First-principles data

GGA-PBEsol predicts that In2GeS (#166) has a near-Fermi-level density of states (DOS, window half-width ≈ 0.2 eV) of 0.402 states/eV per atom, a mean magnitude of the group velocity on the Fermi surface of 8.341 10⁵ m/s, a G_VRH of 15.55 GPa, an isotropic Young's modulus in the Voigt–Reuss–Hill (VRH) scheme of 43.11 GPa, an elastic stiffness c11 of 80.28 GPa and an elastic stiffness c12 of 58.21 GPa. HSE06 hybrid DFT gives cubic perovskite BaMoO3 (#221) (uniaxial [111] strain of -2%) an average volume per atom of 12.9 Å3/atom.